First-principles data

Crystal  Symmetry  System  Method  Remark  ²⁷Al quadrupolar coupling constant [MHz]  Spin density integrated over the atom's Voronoi cell [electrons]
wurtzite AlN  P63mc  O on N's site next to Zr on Al's site, charge 0, spin 1, about Cs symmetry, nucleus: Al with 3 N at 1.88 to 1.93 Å and 1 O at 1.97 Å, 2.76 Å from the atom with the most spin  PBEsol on HSE06 geometries  the ground state is unsure  12.1  0.186